Q: What does RPBE//r2SCAN+rVV10 give for the reaction OH(surface) + 1/2 Cl2(g) → Cl(surface) + 1/2 O2(g) + 1/2 H2(g) on OH-terminated a-Al$_2$O$_3$ (rearranged) after substitution of Cl for 3.6 OH per nm² (lateral cell area of 1.11 nm²) (remark: not checked against measurements; a rebuilt layer, which a real surface needn't reach; one patch of a glass that a learned potential made)?
A: The mean differential reaction energy over the range from zero to this coverage is 1.29 eV.